Computed values

We ran r²SCAN+rVV10 on CaGeTe2 (R-3m) (remark: the crystal is unstable) and found that its energy change ΔE on separating out solid tellurium is -0.27 eV per Te atom.
When In2GeTe4 (I-4) is calculated with r²SCAN+rVV10 (remark: the crystal is unstable), the energy change ΔE on separating out solid tellurium is -0.59 eV per Te atom.